DFT results

When the coherent (111) twin boundary in GaAs (gallium arsenide) (space group F-43m, #216) (twinned by rotation, not reflection, normal strain −3%, stress held constant and its work counted, boundary recurring every 35 Å) is calculated with HSE06 on r²SCAN geometries (remark: not checked against measurements; a shift away from the gap comes only from the repetition), the computed band gap narrowing is 0.050 eV, the valence band edge relative to the perfect crystal's is -0.005 eV and the conduction band edge relative to the perfect crystal's is -0.055 eV.
When the recoil ejection of SiH2 from the surface of H-terminated Si(100)-(2×1) (one H per dimer atom) after addition of 0.8 HCl per nm² (outward momentum normal to the surface imparted to the entire SiH2 moiety, attached via 2 Si–Si bonds with its Si lying 1.78 Å beneath the topmost atom, 1.18 nm² simulation cell, 0 K) is calculated with r²SCAN molecular dynamics (remark: not checked against measurements), the outward kinetic energy left to the SiH2 once it has escaped (estimated after a recoil of 6.438 eV) is 0.00 eV and the outward kinetic energy left to the SiH2 once it has escaped (estimated after a recoil of 7.434 eV) is 1.45 eV.
We ran PBEsol on anatase TiO2:Ba (1 Ba replacing Ti, 1 O vacancy, 12-formula-unit cell) (most favorable arrangement found, P1 symmetry, no external stress, a ≤ b in the ideal anatase frame) (remark: not checked against measurements; the anatase cell is partly reconstructed) and found that its lattice constant a is 3.502 Å, its lattice constant b is 3.724 Å, its lattice constant c is 10.827 Å, its volume per formula unit is 35.27 Å³ and its largest deviation of a cell angle from 90° is 2.5 degrees.
We ran transition-state theory on optB88-vdW//r²SCAN+rVV10 on the reaction O-H* + Hf(NEtMe)4 → O-Hf(NEtMe)3* + HNEtMe (Hf(NEtMe)4 = tetrakis(ethylmethylamido)hafnium) at a full inhibitor layer of trimethoxy(propyl)silane (bound by Si(nPr)(OMe)3 + H* → SiC5H13O2* + CH4O; 2.5 per nm²) on amorphous HfO2 with 6.7 OH per nm² (1.19 nm² cell, gas at 10 Pa) (remark: not checked against measurements; from a constrained structure, not a true saddle; one patch of a glass that a learned potential made; with estimated vibrations) and found that its log10 of the rate constant of the reaction from the adsorbed state in s⁻¹ (250 °C) is -28.1.
When the reaction Ru(EtCp)2* + H* → Ru(EtCp)* + EtCpH* on Ru(10-15) (EtCpH: 1-ethylcyclopentadiene) is calculated with r²SCAN+rVV10//rev-vdW-DF2 (remark: the same calculation in rev-vdW-DF2 missed its lab check; the saddle is only one stage's, and another may be higher; DFT didn't follow the whole path), the activation barrier from the separately adsorbed reactants is 1.33 eV.
We ran r2SCAN on a Zn atom (neighbours O at 1.95, 1.96 and 2.01 Å; H at 1.64 Å; nearest metal Ga at 2.83 Å; 1.64 Å from the defect) at interstitial H (charge -1; as H on metal; nearest metals Zn at 1.7 Å, Ga at 1.7 Å, Ga at 3.1 Å, In at 3.4 Å and In at 3.4 Å) in amorphous InGaZnO4 (remark: such values missed their lab check; a learned potential made the glass; usually not the lowest form at this charge; includes a lasting rearrangement of the glass) and found that its quadrupole coupling C_Q of ⁶⁷Zn is 20.9 MHz and its field-gradient asymmetry η is 0.73.
We ran r²SCAN with half a core hole on an O atom (neighbours Ga at 1.96 Å (which has 5 O), In at 2.04 Å (5 O), In at 2.20 Å (5 O), In at 2.24 Å (6 O)) in amorphous oxide with a metal composition of In:Ga:Zn = 3:1:2 (defect-free cell from quench 4, reconstructed into a lower-energy geometry, 1 eV spectral smearing, energy scale anchored to the experimental peak of ZnO) (remark: not checked against measurements; a learned potential made the glass) and found that its peak cross-section of the O K-edge absorption (1st of 4 peaks) is 0.87 Mb, its peak cross-section of the O K-edge absorption (2nd of 4 peaks) is 0.99 Mb, its peak cross-section of the O K-edge absorption (3rd of 4 peaks) is 0.91 Mb and its peak cross-section of the O K-edge absorption (4th of 4 peaks) is 0.79 Mb.
When gaseous CdH (name: cadmium monohydride) is calculated with CCSD(T)//ωB97X-D3(BJ) (remark: not checked against measurements), the vertical ionization energy is 7.60 eV, the adiabatic ionization energy is 7.58 eV, the vertical electron affinity is 0.88 eV, the adiabatic electron affinity is 1.00 eV and the anion vertical detachment energy is 1.09 eV.
When O on N's site next to a vacancy of N in beta-Si3N4 (space group P63/m) (charge -1, spin 1/2, on the N site with 3 Si at a mean 1.73 Å and the N site with 3 Si at a mean 1.74 Å, about Cs symmetry, nucleus: Si with 3 N at 1.73 to 1.78 Å and 1 Si at 2.33 Å, 2.33 Å from the atom with the most spin, mean of 2 alike) is calculated with PBEsol on HSE06 geometries (remark: the isotropic part lacks core polarization), the isotropic ²⁹Si hyperfine coupling a is 23.1 MHz and the axial ²⁹Si hyperfine coupling b (A∥ = a + 2b) is -2.56 MHz.
We ran scalar-relativistic Hartree-Fock on the Rh + Cs system (two neutral atoms in free space) (state: lowest found, energy reference: free atoms) (remark: not checked against measurements) and found that its interaction energy (1.4 Å apart) is 47.63 eV, its interaction energy (1.5 Å apart) is 30.93 eV, its interaction energy (1.6 Å apart) is 20.14 eV, its interaction energy (1.8 Å apart) is 8.723 eV, its interaction energy (2 Å apart) is 4.284 eV and its interaction energy (2.2 Å apart) is 2.309 eV.
We ran RPBE//r²SCAN+rVV10 on the reaction Zn* + F* + SiH4(g) → ZnH* + SiH3F(g) at a top Zn atom (originally bonded to 4 F and 1 O) on fluorinated (10-10)-oriented wurtzite ZnO, fluorine areal density 11.9×10¹⁴ cm⁻² (1.34 nm² supercell) (remark: not checked against measurements; a state may be metastable; the surface is metastable, as it has a lower form) and found that its reaction energy of the ligand's uptake is -0.25 eV.
We ran r²SCAN-D4/SMD//B3LYP-D4 on HF2⁻-induced splitting of Si(OH)3-N(CH3)2 (SiCN model cluster) at its Si–N bond under aqueous conditions (1 M etchant, 3 more waters treated explicitly, associative channel) (remark: this method missed its lab check) and found that its Gibbs energy of the reactant complex relative to the separated reactants (25 °C) is -24.1 kJ/mol, its Gibbs energy of the first transition state relative to the separated reactants (Si-F forms, 25 °C) is 4.0 kJ/mol, its Gibbs energy of the intermediate relative to the separated reactants (adduct, 25 °C) is -46.6 kJ/mol, its Gibbs energy of the second transition state relative to the separated reactants (Si-N breaks and H transfer, 25 °C) is -44.4 kJ/mol and its Gibbs energy of the product complex relative to the separated reactants (25 °C) is -83.7 kJ/mol.
When the gas-phase dissociation CF2ClCF2Cl → CF2Cl + CF2Cl (parent molecule: 1,2-dichlorotetrafluoroethane) is calculated with ωB97M-V//ωB97X-D3(BJ) (remark: not checked against measurements), the bond dissociation energy at 0 K is 3.84 eV.
When the gas-phase ion-pair formation e⁻ + Zr(NCO)(OMe)3 → Zr(NCO)(OMe)2⁺ + OCH3⁻ + e⁻ is calculated with r²SCAN-D4//ωB97X-D3(BJ) (remark: not checked against measurements), the thermochemical threshold energy at 0 K is 9.62 eV.
We ran r²SCAN+rVV10//rev-vdW-DF2 on SiH4 on (CH3)3CN/Mo(110) at a precoverage of 2.9 (CH3)3CN/nm² (supercell area of 1.75 nm²) (remark: the same calculation in rev-vdW-DF2 missed its lab check on clean surfaces; it may split as it lands; an adsorbed state may be short-lived; the clean surface's cell may differ in width) and found that its change in adsorption energy from the clean surface (positive if weaker) is 0.12 eV.
We ran rev-vdW-DF2 on solid In(C12H22N3)(Me)2 (C12H22N3 has SMILES CN(C)Cc1ccc(CNC(C)(C)C)[n-]1) (molecular crystal, space group P21/c, 4 formula units per primitive cell, hypothetical packing copied from the Al analogue) (remark: the real compound may be bridged, and far less volatile) and found that its density is 1.431 g/cm³ and its lattice constant along the unique axis is 11.146 Å.
When an O atom (bonded to 3 In; to 4 In without the defect; 2.91 Å from the defect) at an O vacancy holding one H (charge +1; as H on metal; the missing O was bonded to 4 In; nearest metals In at 2.2 Å, In at 2.2 Å, In at 2.4 Å, In at 2.6 Å and In at 3.6 Å) in amorphous In2O3 (a-In2O3) is calculated with r2SCAN (remark: not checked against measurements; a learned potential made the glass; includes a lasting rearrangement of the glass; without the cell's charged background, about 0.2 eV higher per unit of positive charge; with the core hole its sign may differ), the initial-state O 1s binding-energy shift (relative to its element's mean in the defect-free film) is 0.16 eV and the initial-state O 1s binding-energy shift (relative to the same atom without the defect) is -0.04 eV.
We ran r2SCAN on Ag on the Al sublattice at the Σ5 (210)[001] symmetric tilt GB of Cu3Au-type Al3Sc (substitutional at an Al site 2.9 Å from the GB plane, one solute per 1.12 nm²) (remark: not checked against measurements) and found that its segregation energy from a substitutional site in bulk Al3Sc (negative if bound) is -0.19 eV.
When wurtzite-type Al0.75Sc0.25N containing Si at 6.25% of cation sites and charge-balancing cation vacancies at 2.08% of cation sites ((0001) growth plane, -2% biaxial strain, disorder represented by a single quasi-random Al32Sc12Si3N48 supercell) is calculated with r2SCAN (remark: the same calculation in r2SCAN+rVV10 missed its lab check), the electromechanical coupling kt² is 8.0 %.
We ran rev-vdW-DF2 on r²SCAN+rVV10 geometries on the reaction Si-C + HF → Si-F + H-C of one molecule with one Si-C bond in organosilicate glass (SiCOH) with CH2 as a quarter of its bridges (modelled as Si32C16O48H32) (at one 1.85 Å bond picked for a low transition state, with the attacked Si bonded to 2 O and 2 C, and the leaving C to 2 H and 2 Si at angles of 107°, 108° and 120° to the bond) (remark: not checked against measurements; the glass is a bond-switching model) and found that its energy of the molecule beside the bond before it reacts (relative to the free gas and the empty glass) is -0.46 eV.
We ran ωB97M-V//r²SCAN+rVV10 on RuCpEt(CO)2 adsorbed on amorphous Al2O3 with 7.2 OH per nm² (coverage 0.90 per nm², intact) (remark: not checked against measurements; one small patch, and a learned potential made the glass; the surface is metastable, as it has a lower form) and found that its adsorption energy (negative if bound) is -1.03 eV.
We ran r²SCAN+rVV10 on pseudomorphic Mg on Zr(0001) and found that its biaxial misfit strain (positive if stretched) (against its own hcp (0001)) is 1.8 %.
When the reaction Ru(chd)(CO)3 → Ru(chd)(CO)2* + CO (Ru(chd)(CO)3 = tricarbonyl(1,3-cyclohexadiene)ruthenium) at a full inhibitor layer of (dimethylamino)trimethylsilane (bound by SiMe3(NMe2) + H* → SiC3H9* + C2H7N; 2.8 per nm²) on amorphous SiO2 with 4.1 OH per nm² (1.45 nm² cell, gas at 10 Pa) is calculated with transition-state theory on r²SCAN+rVV10 (remark: not checked against measurements; a product has no bond to the surface, and might desorb; from a constrained structure, not a true saddle; one patch of a glass that a learned potential made; the slab has a lower form; with estimated vibrations), the log10 of the net rate per site in s⁻¹, ignoring competing reactions (150 °C) is -20.4, the log10 of the net rate per site in s⁻¹, ignoring competing reactions (250 °C) is -16.6 and the log10 of the net rate per site in s⁻¹, ignoring competing reactions (350 °C) is -13.9.
When the oxygen–silicon complex (O_i–Si_La) in A-type La2O3 (charge-state-specific ground-state geometry) is calculated with HSE06 (remark: the pair may not be bound; not checked against measurements), the relaxation volume (charge +1, Fermi level at the valence band top) is 11.6 Å³, the relaxation volume (charge +1, Fermi level at the conduction band bottom) is 12.4 Å³, the slope of the formation energy with tensile biaxial strain in the (001) plane (charge +1, Fermi level at the valence band top) is 177 meV/%, the slope of the formation energy with tensile strain under uniaxial stress along [100] (charge +1, Fermi level at the valence band top, minimum over orientations) is -40 meV/% and the slope of the formation energy with tensile strain under uniaxial stress along [100] (charge +1, Fermi level at the valence band top, maximum over orientations) is 65 meV/%.